Calculated properties

Compound & Symmetry & Functional & Remark & Result \\
\hline
Ti4CoBi2 & I4/mcm & r2SCAN & the magnetic order is undecided & largest atomic moment 0.40 μB; magnetisation 0.00 T; size of the spin polarisation at Fermi level 0.00 %; lead of parallel spins over the best other order -4 meV per magnetic atom \\
Br4 O1 Rb1 W1 & C2/m & r²SCAN+rVV10 & - & largest atomic moment 0.40 μB; magnetisation 0.00 T; lead of parallel spins over the best other order -2 meV per magnetic atom \\